Computed values

Crystal; Space group; Theory; Unscreened free-electron (Drude) plasma energy [eV]; Lowest plasmon energy [eV]; Plasmonic quality factor −ε_1/ε_2 at 633 nm; Solar absorptance of an opaque sample [%]; Visible transmittance T_vis at a film thickness of 10 nm [%]; Mean imaginary dielectric constant ε₂ due to interband transitions at wavelengths of 800 to 2500 nm
cubic YCu4Ag; F-43m, #216; r2SCAN meta-GGA; 3.74; 10.03; 0.16; 37; 25; 34